DFT results

Ta2Ru5As in Pbam, #55
functional: PBEsol
remark: without LO-TO splitting
highest Γ-point phonon frequency: 281 cm⁻¹

Mg4YPt2 in P42/mnm
functional: PET-OMAD-S (machine-learned potential)
remark: without LO-TO splitting
highest Γ-point phonon frequency: 364 cm⁻¹

NbMo4Cr in P4/mmm, #123
functional: MACE-MPA-0 (machine-learned potential)
remark: without LO-TO splitting
highest Γ-point phonon frequency: 272 cm⁻¹

BaIn4Ge2 in P42/mnm
functional: PBEsol
remark: without LO-TO splitting
highest Γ-point phonon frequency: 156 cm⁻¹

Sc2SnO2 in I4/mmm, #139
functional: MACE-MPA-0 (machine-learned potential)
remark: without LO-TO splitting
highest Γ-point phonon frequency: 569 cm⁻¹

Mg3PdAl3Ge2 in P-62m, #189
functional: PBEsol
remark: without LO-TO splitting
highest Γ-point phonon frequency: 324 cm⁻¹

Pd2NiSb6 in P-31m, #162
functional: PBEsol
remark: without LO-TO splitting
highest Γ-point phonon frequency: 217 cm⁻¹

Ta8Ni in I4/mmm, #139
functional: SevenNet-l3i5 (machine-learned potential)
remark: without LO-TO splitting
highest Γ-point phonon frequency: 154 cm⁻¹

Pd2Ag7 in P-31m
functional: EAM (force field)
remark: without LO-TO splitting
highest Γ-point phonon frequency: 167 cm⁻¹

La3ScZn4 in P4/mmm, #123
functional: PBEsol
remark: without LO-TO splitting
highest Γ-point phonon frequency: 187 cm⁻¹

Pt3S2Se2Te2 in C2/m, #12
functional: PBEsol
remark: without LO-TO splitting
highest Γ-point phonon frequency: 336 cm⁻¹

Mg5In2Sn2 in C2/m, #12
functional: PET-MAD-S 1.6 (machine-learned potential)
remark: without LO-TO splitting
highest Γ-point phonon frequency: 257 cm⁻¹

MgZn4S3Te2 in R3m, #160
functional: PBEsol
remark: without LO-TO splitting
highest Γ-point phonon frequency: 335 cm⁻¹

RbTlCdSe2 in C2/m
functional: PET-OMat-S+D3(BJ) (machine-learned potential)
remark: without LO-TO splitting
highest Γ-point phonon frequency: 170 cm⁻¹

VCrMnGe in F-43m
functional: PBEsol
remark: doubtful; without LO-TO splitting
highest Γ-point phonon frequency: 287 cm⁻¹

Ti2Co3Al2 in R3m, #160
functional: PET-OMat-S (machine-learned potential)
remark: without LO-TO splitting
highest Γ-point phonon frequency: 329 cm⁻¹

Mg2Pb2Se3Te in P1, #1
functional: PBEsol
remark: doubtful: it relaxed to a cell whose proportions differ from the given one's by over 8%; without LO-TO splitting
highest Γ-point phonon frequency: 232 cm⁻¹

La3Cu in P4/mmm, #123
functional: SevenNet-l3i5 (machine-learned potential)
remark: doubtful: it relaxed to a cell whose proportions differ from the given one's by over 8%; without LO-TO splitting
highest Γ-point phonon frequency: 89 cm⁻¹

ScRu2CoGa4 in R-3m, #166
functional: PET-OMat-S (machine-learned potential)
remark: without LO-TO splitting
highest Γ-point phonon frequency: 283 cm⁻¹

SrY2S3 in P-3m1
functional: PBEsol
remark: without LO-TO splitting
highest Γ-point phonon frequency: 311 cm⁻¹

MgMo4Ir5 in P4/mmm, #123
functional: SevenNet-l3i5 (machine-learned potential)
remark: without LO-TO splitting
highest Γ-point phonon frequency: 268 cm⁻¹

Sc2ZrNiAu2Al3 in Amm2, #38
functional: PET-OMat-S (machine-learned potential)
remark: without LO-TO splitting
highest Γ-point phonon frequency: 287 cm⁻¹

CaAg2Sn in Pmmn, #59
functional: PBEsol
remark: without LO-TO splitting
highest Γ-point phonon frequency: 198 cm⁻¹

SrAuP in P-6m2
functional: PET-OMat-S (machine-learned potential)
remark: without LO-TO splitting
highest Γ-point phonon frequency: 201 cm⁻¹